tetragonal thorium iron silicide ThFe2Si2(100) surface in No. 139, t_film = 8.0 Å / DFT-PBEsol / average nearest-neighbor distance ⟨dNN⟩: 2.376 angstrom / geometric slab thickness excluding atomic radii: 6.193 angstrom / shortest interatomic contact: 2.207 angstrom
orthorhombic tungsten boride W2B3(100) surface in No. 44, t_film = 4.5 Å / DFT (r2SCAN) / average nearest-neighbor distance ⟨dNN⟩: 1.929 angstrom / geometric slab thickness excluding atomic radii: 3.057 angstrom / shortest interatomic contact: 1.692 angstrom